When W2V3Nb (P3m1) is calculated with LDA (remark: doubtful: it includes the strain energy of another functional's geometry), the ΔE_mix vs. P-3m1 V2W and P-3m1 Nb2W is 30.64 meV/atom.